[SevenNet-l3i5 (machine-learned potential)] In2Ga2As3Sb (R3m): bulk modulus = 47 GPa
[SevenNet-0 (machine-learned potential)] FeRuBi2O6 (R3, rhombohedral): shear modulus (Hill average) = 27.07 GPa, Young's modulus (Hill average) = 73.41 GPa, elastic constant C11 = 142.7 GPa, elastic constant C12 = 97.43 GPa, elastic constant C13 = 57.83 GPa, elastic constant C33 = 92.65 GPa